According to DFT (PBE), AlCoHf [Amm2, no. 38] has a ΔHf of -0.49 eV atom⁻¹. At the r2SCAN meta-GGA level, ZnCd5S3Se3 [P3m1, no. 156] shows a ΔHf of -0.80 eV atom⁻¹.